Computed values

Formula & Symmetry & System & Theory & Minimum N-Ti distance [Å] & Minimum N-Ru distance [Å] & Shortest distance from N to any Ti site of the undistorted host lattice [Å] & N hop length [Å] \\
\hline
RuTi & Pm-3m & N migration by the interstitial mechanism, at the highest saddle for diffusion in three dimensions, N next to 2 Ti and 4 Ru & r2SCAN & 1.86 & 2.05 & 1.56 & 1.53 \\